compound, symmetry, system, method, remark, result
cubic ordered Mg₀.₇₅Cd₀.₂₅Te, "P4̄3m, #215", "Sc-on-Cd substitution (ScCd), ordered phase of the alloy", r2SCAN+rVV10, -, Bader charge of the Sc atom in charge state +1 1.72 e
ScF₃(100) at its fivefold site, -, "top Sc atom (originally bonded to 5 F) carrying 1 SCH3 (the surface has 1 F fewer), surface unit cell of 1.62 nm²", r2SCAN+rVV10, includes a rearrangement of the surface, "Bader charge q of the scandium atom 2.23 e; total net charge on the ligands (Bader) -0.57 e; distance the Sc atom is displaced outwards 0.02 Å; shortest Sc–surface bond length 2.00 Å; CN of Sc to the surface (remaining bonds, excluding ligands) 5"